DFT results

1. InSbGeTe₄ (space group #160), freestanding sheet, 2L: HSE06 hybrid DFT calculated band gap 0.35 eV
2. L12 Pd3Sn (space group Pm-3m), (311) surface, 4.8 Å film: EV93 calculated band gap 0.00 eV
3. Ga₃ZnTi₂ (space group #10): HSE06 hybrid DFT calculated band gap 0.00 eV
4. GaAl₄N₃As₂ (space group #1): PBE0 calculated band gap 2.57 eV
5. Ir₅NbTa₄ (space group #123): rev-vdW-DF2 calculated band gap 0.00 eV
6. Au₂Pt (space group #164), (112̄0) slab, 7.1 Å slab: HSE06 hybrid DFT calculated band gap 0.00 eV
7. Hg₂Zn₂MgS₃Se₂ (space group #5): HSE06 hybrid DFT calculated band gap 1.74 eV
8. YbBr₂ (space group #58), (010) slab, 10.1 Å slab: r2SCAN+D4 (remark: 4f levels left out) calculated band gap 5.07 eV
9. Al₄Pd₅Ta (space group #123), (101) slab, 8.7 Å slab: DFT (PBEsol) calculated band gap 0.00 eV
10. geikielite (MgTiO3) (space group R-3), (10-11) surface, 4.2 Å film: HISS calculated band gap 5.91 eV [lab value: bulk MgTiO3 (R-3): band gap 3.7 eV (298 K)]
11. V₂SrO₆ (space group #12): DFT (PBEsol) calculated band gap 2.41 eV
12. V4Ru4Ir5 (space group I4/m), (101) surface, 10.5 Å film: HSE06 hybrid DFT calculated band gap 0.00 eV